DFT results

Os3AlSi2 (P-3m1) was studied in r²SCAN, where its volume equals 12.8 Å³ per atom.
Within r²SCAN, MgHf$_{12}$PbGe$_{4}$C$_{6}$ (#174) is found to have a volume of 16.5 Å³ per atom.
Within r²SCAN, LiNi$_{2}$SbTe$_{2}$ (#194) is found to have a volume of 20.1 Å³ per atom.
Within r²SCAN, Ni₄TbB (P6/mmm, No. 191) is found to have a volume of 12.1 Å³ per atom.
Ni$_{6}$BiSb$_{5}$ (#189) was studied in r²SCAN, where its volume equals 17.5 Å³ per atom.
Ta$_{2}$NbCdP$_{2}$S$_{2}$ (#31) was studied in r²SCAN, where its volume equals 18.3 Å³ per atom.
MgZn$_{2}$O$_{3}$ (#186) was studied in HSE06, where its volume equals 11.9 Å³ per atom.
Within r²SCAN+rVV10, Ba$_{2}$NiZn (#160) is found to have a volume of 34.7 Å³ per atom.
GdHf$_{16}$V(CN$_{2}$)$_{9}$N$_{18}$ (#156) was studied in r²SCAN, where its volume equals 12.4 Å³ per atom.
Within r²SCAN, Li3La3Sb4 (I-43d) is found to have a volume of 25.5 Å³ per atom.
Within r²SCAN, Cs$_{2}$MgBr$_{4}$ (#139) is found to have a volume of 37.1 Å³ per atom.
EuCo5P3 (Cmcm) was studied in r²SCAN, where its volume equals 12.8 Å³ per atom.
PdPtSb$_{2}$Se$_{2}$ (#4) was studied in r²SCAN+rVV10, where its volume equals 21.5 Å³ per atom.
Within r²SCAN, AgRu(SO$_{4}$)$_{2}$ (#12) is found to have a volume of 12.7 Å³ per atom.
Within r²SCAN+rVV10, TaNb2Sb (P4/nmm) is found to have a volume of 19.5 Å³ per atom.
Within r²SCAN+rVV10, AgCd$_{30}$CmTe$_{24}$S$_{8}$ (#8) is found to have a volume of 31.9 Å³ per atom.